According to HSE06 with r²SCAN's spin-orbit shift, MgAl2S4/HfNBr bilayer has a calculated lower sheet's gap of 2.972 eV and a calculated upper sheet's gap of 3.018 eV.